First-principles data

compound	space group	theory	plasmonic quality −ε1/ε2 at 633 nm	sunlight absorbed by an opaque piece [%]	daylight through a 10 nm film [%]	mean interband ε2 from 800 to 2500 nm
Rb2HgPtBr6	Fm-3m	r²SCAN+rVV10	0.97	56	75	20